Calculations on La<sub>4</sub>In (I4/m, No. 87) with r2SCAN yield a ΔE<sub>f</sub> of -0.3 eV/atom.

With r2SCAN, we obtain for Zr2Ti3Ge4 (P21/c) a cell volume per atom of 17 Å³ per atom.